Relaxed structures from a DFT study of Ge on Si's site at the C core of the 90° Shockley partial in SiC (F-43m)

They can include metastable forms and reference structures, such as a clean host or a free molecule. Learned potentials proposed many of the starting structures, and made any amorphous part.

The defect in the dipole's cell (C288GeSi287), relaxed in r2SCAN:
576
Lattice="15.0888 -15.1411 0.0158 16.9147 15.1411 -0.0209 0 0 12.3218" pbc="T T T"
Si 17.459 -12.285 0.011
C 12.056 -10.414 0.01
Si 13.838 -9.777 0.009
C 8.443 -7.879 0.016
C 13.824 -7.882 0.006
Si 15.609 -7.254 0.006
C 15.646 -5.363 0.005
C 20.928 -5.382 0.006
Si 22.701 -4.788 0.022
Si 6.6 -4.692 0.012
Si 17.433 -4.734 0.003
C 22.754 -2.902 0.024
C 27.847 -2.919 0.008
C 6.524 -2.801 0.006
C 17.539 -2.845 0
Si 2.874 -2.194 0.011
Si 14.033 -2.197 0.002
C 2.615 -0.307 0.032
C 14.292 -0.314 0.003
Si 0.811 0.322 0.004
Si 6.05 0.362 0.017
C 16.272 2.211 0
C 27.28 2.157 0.012
Si 18.072 2.843 -0.003
Si 29.05 2.83 -0.003
Si 12.822 2.898 0
C 18.152 4.734 0.001
C 23.549 4.683 0.027
C 12.867 4.764 0.005
Si 25.352 5.332 0.004
Si 14.629 5.377 0.002
Si 19.949 5.356 0.005
C 9.34 7.241 -0.003
C 14.636 7.255 0.006
C 19.965 7.255 0.003
Si 11.104 7.85 0.019
Si 16.4 7.888 0
Si 21.754 7.895 0.009
C 11.082 9.713 0.047
C 16.363 9.775 -0.004
C 21.729 9.795 -0.002
Si 12.828 10.353 0.006
Si 18.127 10.41 -0.007
C 18.03 12.299 -0.015
Si 14.472 12.906 -0.017
Si 10.913 0.501 0.138
Si 23.547 2.755 0.081
Si 24.525 -2.328 0.173
C 25.06 -0.507 0.613
Si 8.813 0.505 1.166
C 26.594 -0.497 1.318
C 9.41 -2.731 1.449
C 13.057 -12.935 1.549
C 14.739 -10.405 1.549
C 20.031 -10.367 1.53
Si 16.507 -9.771 1.547
C 11.131 -7.885 1.547
C 16.492 -7.884 1.545
C 21.776 -7.883 1.537
Si 12.931 -7.253 1.548
Si 18.263 -7.251 1.544
Si 23.547 -7.295 1.55
C 12.967 -5.352 1.547
C 18.293 -5.369 1.543
C 7.55 -5.295 1.547
Si 20.068 -4.754 1.545
Si 9.367 -4.66 1.508
Si 14.773 -4.729 1.546
C 20.15 -2.87 1.539
C 14.879 -2.836 1.548
Si 11.338 -2.151 1.526
Si 16.697 -2.204 1.539
C 22.172 -0.382 1.488
C 16.935 -0.318 1.526
Si 18.761 0.311 1.498
Si 30.176 0.312 1.512
C 3.261 2.229 1.533
C 13.645 2.22 1.541
C 18.958 2.2 1.528
C 8.447 2.319 1.466
Si 15.422 2.85 1.541
Si 20.793 2.805 1.533
Si 4.982 2.904 1.516
Si 10.199 2.947 1.524
C 15.494 4.737 1.542
C 20.845 4.711 1.542
C 26.244 4.667 1.539
C 10.219 4.795 1.538
Si 6.697 5.402 1.507
Si 11.989 5.38 1.544
Si 17.274 5.369 1.541
C 17.29 7.26 1.541
C 22.666 7.255 1.549
Si 13.748 7.872 1.547
Si 19.07 7.892 1.541
C 13.714 9.748 1.549
C 19.04 9.788 1.536
Si 15.463 10.395 1.536
Si 20.82 10.434 1.536
C 15.372 12.28 1.524
Si 17.109 12.931 1.524
C 16.888 14.822 1.519
Si 14.817 -12.295 1.551
Si 11.132 -9.803 1.552
Si 7.545 -7.229 1.559
C 23.543 -5.447 1.559
Si 25.293 -4.842 1.626
C 3.824 -2.811 1.556
Si 21.925 -2.273 1.553
Si 26.967 -2.333 1.556
Si 5.609 -2.143 1.568
C 5.336 -0.256 1.613
C 11.755 -0.299 1.589
Si 3.48 0.344 1.564
Si 13.499 0.328 1.559
Si 26.272 2.727 1.554
Si 22.653 5.33 1.567
C 11.989 7.242 1.556
C 25.266 -3 1.716
C 24.385 2.105 1.666
Si 23.921 0.229 1.871
C 9.09 -0.276 2.893
Si 8.6 -2.103 3.021
C 29.28 -0.336 3.011
Si 21.341 0.268 3.018
Si 27.404 0.263 2.964
Si 7.578 2.947 3.014
C 7.58 4.801 3.042
C 15.717 -12.926 3.089
Si 17.466 -12.286 3.093
C 12.052 -10.421 3.089
C 17.396 -10.402 3.087
Si 13.835 -9.782 3.087
Si 19.15 -9.761 3.081
C 8.442 -7.882 3.096
C 13.824 -7.886 3.086
C 19.132 -7.888 3.082
Si 15.609 -7.256 3.085
Si 20.896 -7.275 3.08
Si 10.237 -7.23 3.084
C 15.647 -5.366 3.084
C 20.904 -5.417 3.085
C 10.257 -5.301 3.071
Si 22.67 -4.847 3.092
Si 12.081 -4.703 3.087
Si 17.432 -4.735 3.083
Si 6.652 -4.636 3.093
C 22.677 -3.021 3.089
C 27.85 -2.905 3.103
C 12.165 -2.805 3.096
C 17.536 -2.848 3.08
C 6.646 -2.668 3.092
Si 2.866 -2.196 3.089
Si 14.024 -2.191 3.09
Si 19.326 -2.224 3.077
C 2.623 -0.306 3.087
C 14.296 -0.308 3.111
C 19.546 -0.335 3.056
Si 0.823 0.323 3.071
Si 10.863 0.347 3.091
Si 16.103 0.323 3.085
C 11.013 2.237 3.059
C 16.283 2.212 3.078
C 21.657 2.157 3.096
C 27.246 2.163 3.066
C 5.822 2.352 3.068
Si 18.085 2.841 3.073
Si 29.035 2.819 3.061
Si 12.787 2.854 3.076
C 12.845 4.735 3.083
C 18.158 4.736 3.078
C 23.546 4.683 3.128
Si 25.352 5.329 3.086
Si 9.342 5.399 3.073
Si 14.617 5.363 3.082
Si 19.955 5.359 3.082
C 14.628 7.244 3.085
C 9.339 7.251 3.082
C 19.976 7.265 3.08
Si 11.108 7.845 3.102
Si 16.395 7.883 3.081
Si 21.771 7.907 3.085
C 11.092 9.696 3.129
C 16.36 9.77 3.077
C 21.762 9.831 3.075
Si 12.828 10.356 3.095
Si 18.123 10.407 3.074
C 18.025 12.296 3.065
Si 14.466 12.916 3.056
Si 6.013 0.502 3.215
Si 23.533 2.757 3.188
Si 24.358 -2.351 3.267
C 23.845 -0.517 3.731
Si 8.105 0.511 4.25
C 22.305 -0.503 4.404
C 26.736 -0.382 4.547
C 8.437 2.321 4.549
C 13.041 -12.938 4.622
Si 14.81 -12.3 4.627
C 14.735 -10.409 4.629
C 20.03 -10.364 4.63
Si 11.15 -9.78 4.629
Si 16.504 -9.774 4.627
C 11.141 -7.872 4.623
C 16.489 -7.887 4.626
C 21.778 -7.881 4.621
Si 18.259 -7.255 4.622
Si 23.547 -7.285 4.637
Si 7.543 -7.23 4.637
Si 12.936 -7.248 4.625
C 12.972 -5.352 4.622
C 18.288 -5.376 4.624
C 23.545 -5.43 4.644
C 7.549 -5.299 4.633
Si 20.061 -4.768 4.623
Si 9.365 -4.662 4.623
Si 14.776 -4.73 4.624
C 20.136 -2.894 4.621
C 3.806 -2.83 4.623
C 14.886 -2.841 4.624
C 9.402 -2.734 4.619
Si 21.908 -2.33 4.611
Si 26.961 -2.274 4.632
Si 16.699 -2.205 4.621
Si 5.575 -2.144 4.628
C 16.938 -0.319 4.621
Si 3.418 0.336 4.646
Si 13.435 0.34 4.647
Si 18.741 0.315 4.602
Si 30.154 0.309 4.571
C 3.254 2.229 4.622
C 13.633 2.221 4.62
C 18.946 2.205 4.616
Si 15.419 2.847 4.616
Si 20.773 2.82 4.62
Si 26.341 2.807 4.636
Si 4.978 2.91 4.62
Si 10.193 2.901 4.598
C 15.492 4.735 4.621
C 20.838 4.721 4.626
C 26.28 4.712 4.622
C 10.215 4.767 4.609
Si 22.646 5.342 4.648
Si 6.699 5.4 4.593
Si 11.983 5.369 4.626
Si 17.273 5.366 4.619
C 11.987 7.235 4.638
C 17.288 7.256 4.619
C 22.663 7.261 4.63
Si 13.747 7.866 4.627
Si 19.069 7.888 4.619
C 13.717 9.74 4.628
C 19.036 9.781 4.613
Si 15.462 10.396 4.616
Si 20.814 10.424 4.613
C 15.37 12.286 4.602
Si 17.11 12.932 4.602
C 16.889 14.824 4.584
Si 25.302 -4.83 4.683
C 25.28 -2.979 4.738
Si 11.295 -2.153 4.651
C 5.163 -0.282 4.682
C 11.574 -0.269 4.694
C 24.558 2.141 4.736
Si 24.99 0.256 4.951
C 7.825 -0.283 5.961
Si 21.513 0.259 6.048
Si 8.319 -2.136 6.093
C 19.633 -0.339 6.103
C 29.362 -0.34 6.126
Si 27.569 0.262 6.081
C 21.687 2.158 6.138
C 5.874 2.257 6.144
Si 7.587 2.934 6.102
C 7.579 4.79 6.128
Si 9.344 5.386 6.148
C 18.03 12.299 6.146
Si 14.471 12.907 6.143
C 15.709 -12.926 6.171
Si 17.458 -12.285 6.172
C 12.055 -10.414 6.171
C 17.395 -10.397 6.168
Si 13.838 -9.778 6.17
Si 19.148 -9.743 6.163
C 8.443 -7.879 6.177
C 13.824 -7.882 6.167
C 19.137 -7.87 6.163
Si 15.609 -7.254 6.167
Si 20.907 -7.255 6.161
Si 10.242 -7.239 6.164
C 15.646 -5.363 6.166
C 20.928 -5.382 6.166
C 10.272 -5.326 6.151
Si 22.701 -4.789 6.183
Si 6.6 -4.692 6.171
Si 12.091 -4.714 6.162
Si 17.433 -4.734 6.164
C 22.754 -2.903 6.184
C 27.846 -2.918 6.168
C 6.524 -2.801 6.166
C 12.195 -2.823 6.161
C 17.539 -2.845 6.162
Si 2.874 -2.194 6.172
Si 14.033 -2.197 6.163
Si 19.337 -2.222 6.153
C 2.615 -0.307 6.193
C 14.292 -0.314 6.164
Si 0.81 0.322 6.165
Si 16.09 0.323 6.151
Si 6.05 0.362 6.178
C 16.273 2.211 6.157
C 27.274 2.158 6.163
C 11.07 2.346 6.153
Si 18.072 2.843 6.152
Si 23.545 2.755 6.217
Si 29.047 2.83 6.153
Si 12.822 2.898 6.16
C 18.151 4.734 6.16
C 23.548 4.684 6.189
C 12.867 4.764 6.166
Si 25.352 5.333 6.166
Si 14.629 5.377 6.163
Si 19.948 5.357 6.164
C 9.34 7.241 6.158
C 14.636 7.255 6.167
C 19.966 7.255 6.162
Si 11.104 7.85 6.18
Si 16.4 7.888 6.16
Si 21.754 7.895 6.165
C 11.082 9.713 6.208
C 16.363 9.775 6.157
C 21.729 9.795 6.156
Si 12.828 10.354 6.166
Si 18.127 10.41 6.154
Si 24.526 -2.331 6.328
Si 10.913 0.501 6.299
C 25.06 -0.513 6.759
Si 8.813 0.506 7.327
C 26.592 -0.497 7.475
C 9.41 -2.73 7.609
C 22.173 -0.383 7.65
C 8.448 2.319 7.627
C 13.053 -12.935 7.708
Si 14.815 -12.295 7.711
C 14.739 -10.406 7.709
C 20.031 -10.367 7.691
Si 11.132 -9.803 7.713
Si 16.507 -9.771 7.708
C 11.131 -7.885 7.708
C 16.492 -7.885 7.706
C 21.776 -7.883 7.698
Si 12.931 -7.253 7.708
Si 18.262 -7.251 7.705
Si 23.547 -7.295 7.711
Si 7.545 -7.224 7.719
C 12.967 -5.351 7.708
C 18.293 -5.37 7.704
C 23.543 -5.447 7.72
C 7.55 -5.292 7.708
Si 20.068 -4.755 7.706
Si 9.368 -4.658 7.669
Si 14.773 -4.729 7.707
C 20.151 -2.87 7.7
C 3.824 -2.811 7.716
C 14.879 -2.837 7.708
Si 21.926 -2.274 7.714
Si 26.967 -2.332 7.716
Si 11.338 -2.15 7.687
Si 16.696 -2.205 7.7
Si 5.609 -2.142 7.729
C 11.755 -0.299 7.75
C 16.933 -0.319 7.686
Si 3.48 0.344 7.724
Si 13.499 0.328 7.719
Si 18.756 0.31 7.658
Si 30.174 0.312 7.672
C 3.261 2.229 7.694
C 13.645 2.22 7.701
C 18.947 2.199 7.685
Si 26.276 2.724 7.707
Si 15.422 2.85 7.701
Si 20.777 2.805 7.687
Si 4.982 2.904 7.677
Si 10.199 2.947 7.685
C 15.494 4.737 7.703
C 20.845 4.712 7.702
C 26.244 4.667 7.7
C 10.219 4.795 7.699
Si 22.65 5.346 7.721
Si 6.697 5.402 7.668
Si 11.989 5.38 7.705
Si 17.274 5.369 7.701
C 11.989 7.243 7.717
C 17.29 7.26 7.702
C 22.665 7.265 7.706
Si 13.748 7.872 7.708
Si 19.07 7.892 7.701
C 13.714 9.749 7.709
C 19.04 9.788 7.697
Si 15.463 10.395 7.697
Si 20.82 10.434 7.696
C 15.371 12.28 7.685
Si 17.109 12.931 7.684
C 16.887 14.822 7.68
Si 25.293 -4.841 7.786
C 5.336 -0.256 7.774
C 24.411 2.08 7.772
C 25.265 -2.998 7.876
Si 23.928 0.223 8.019
C 9.091 -0.276 9.054
Si 27.402 0.262 9.126
C 15.716 -12.926 9.25
C 12.051 -10.422 9.25
C 17.396 -10.402 9.248
Si 13.835 -9.782 9.248
Si 19.15 -9.761 9.242
C 13.824 -7.887 9.247
C 19.132 -7.888 9.243
Si 15.608 -7.256 9.246
Si 20.896 -7.274 9.241
Si 10.24 -7.224 9.245
C 15.646 -5.367 9.245
C 20.905 -5.417 9.246
C 10.259 -5.298 9.232
Si 12.083 -4.702 9.248
Si 17.432 -4.736 9.244
C 17.534 -2.85 9.241
Si 2.866 -2.196 9.25
Si 19.323 -2.227 9.238
Si 8.601 -2.102 9.182
C 2.623 -0.306 9.248
C 19.538 -0.342 9.216
C 29.279 -0.337 9.172
Si 0.823 0.323 9.231
Si 16.102 0.323 9.246
Si 21.328 0.258 9.177
C 11.014 2.237 9.22
C 16.281 2.211 9.239
C 27.244 2.162 9.227
C 5.822 2.352 9.229
Si 18.081 2.841 9.234
Si 29.034 2.819 9.222
Si 7.578 2.947 9.175
Si 12.788 2.854 9.237
C 12.846 4.735 9.244
C 18.158 4.735 9.239
C 7.58 4.801 9.203
Si 25.358 5.345 9.247
Si 9.342 5.399 9.234
Si 14.618 5.362 9.243
Si 19.955 5.36 9.243
C 14.629 7.244 9.246
C 9.339 7.252 9.243
C 19.976 7.266 9.241
Si 16.396 7.883 9.242
Si 21.77 7.911 9.246
C 16.36 9.77 9.238
C 21.762 9.834 9.236
Si 18.124 10.407 9.235
C 18.025 12.296 9.225
Si 14.466 12.916 9.217
Si 17.465 -12.286 9.253
C 8.447 -7.871 9.257
Si 22.671 -4.846 9.253
Si 6.652 -4.634 9.254
C 22.678 -3.02 9.25
C 27.85 -2.905 9.263
C 12.165 -2.804 9.257
C 6.646 -2.667 9.253
Si 14.024 -2.191 9.251
C 14.295 -0.308 9.272
Si 10.863 0.347 9.252
C 21.584 2.139 9.254
C 23.546 4.755 9.286
Si 11.108 7.846 9.263
C 11.092 9.698 9.291
Si 12.828 10.357 9.255
Si 24.359 -2.348 9.428
Si 6.013 0.502 9.376
Ge 23.525 2.76 9.364
C 23.848 -0.51 9.892
Si 8.105 0.511 10.411
C 22.305 -0.501 10.563
C 26.739 -0.385 10.712
Si 30.154 0.309 10.732
C 8.437 2.321 10.71
C 16.889 14.824 10.745
C 13.04 -12.939 10.784
Si 14.81 -12.3 10.789
C 14.735 -10.409 10.79
C 20.03 -10.364 10.791
Si 11.151 -9.78 10.79
Si 16.504 -9.774 10.788
C 11.141 -7.871 10.784
C 16.489 -7.888 10.787
C 21.778 -7.881 10.782
Si 18.259 -7.255 10.783
Si 23.547 -7.284 10.798
Si 7.544 -7.226 10.798
Si 12.936 -7.248 10.786
C 12.973 -5.351 10.783
C 18.288 -5.376 10.785
C 23.545 -5.43 10.806
C 7.55 -5.296 10.794
Si 20.062 -4.768 10.784
Si 25.302 -4.828 10.845
Si 9.365 -4.66 10.784
Si 14.776 -4.73 10.785
C 20.137 -2.894 10.781
C 3.806 -2.829 10.784
C 14.885 -2.841 10.785
C 9.403 -2.732 10.78
Si 21.908 -2.329 10.772
Si 26.962 -2.275 10.794
Si 11.295 -2.153 10.812
Si 16.698 -2.205 10.782
Si 5.575 -2.143 10.789
C 5.163 -0.281 10.843
C 16.936 -0.319 10.782
Si 3.418 0.336 10.807
Si 13.435 0.34 10.808
Si 18.738 0.313 10.764
C 3.254 2.229 10.783
C 13.634 2.221 10.782
C 18.935 2.204 10.782
Si 15.42 2.846 10.778
Si 20.756 2.819 10.787
Si 26.354 2.806 10.809
Si 4.978 2.91 10.781
Si 10.193 2.901 10.759
C 15.492 4.734 10.782
C 20.839 4.721 10.788
C 26.279 4.712 10.782
C 10.215 4.767 10.769
Si 6.699 5.4 10.754
Si 11.983 5.369 10.787
Si 17.273 5.365 10.78
Si 22.644 5.358 10.814
C 11.987 7.235 10.799
C 17.289 7.256 10.781
C 22.661 7.272 10.796
Si 13.748 7.866 10.788
Si 19.069 7.888 10.781
C 13.717 9.741 10.789
C 19.036 9.781 10.774
Si 15.462 10.396 10.777
Si 20.814 10.425 10.775
C 15.37 12.286 10.763
Si 17.11 12.932 10.763
C 25.28 -2.976 10.901
C 11.574 -0.268 10.855
C 24.595 2.122 10.964
Si 24.996 0.246 11.126
C 7.825 -0.283 12.122
Si 21.513 0.26 12.208
Si 27.572 0.261 12.245
C 15.71 -12.926 12.332
C 17.395 -10.397 12.329
Si 19.148 -9.743 12.324
C 19.138 -7.87 12.324
Si 20.907 -7.255 12.323
Si 10.242 -7.239 12.325
C 10.272 -5.327 12.312
Si 12.091 -4.714 12.323
C 12.195 -2.823 12.322
Si 19.338 -2.222 12.313
Si 8.319 -2.136 12.254
C 19.633 -0.338 12.263
C 29.364 -0.341 12.288
Si 16.091 0.323 12.314
C 21.689 2.158 12.297
C 5.873 2.257 12.305
C 11.07 2.346 12.314
Si 7.587 2.934 12.263
C 7.579 4.79 12.289
Si 9.344 5.386 12.308
